{"compound": "HfO2:Mg,Nb (6.25 and 12.5 cat%, respectively) in the monoclinic P21/c phase", "system": "zero pressure, one Hf26Nb4Mg2O64 SQS", "method": "r2SCAN+rVV10", "mean Bader charge of Nb [e]": 2.87, "mean Bader charge of Hf [e]": 2.72, "mean Bader charge of Mg [e]": 1.78, "mean Bader charge of O [e]": -1.34}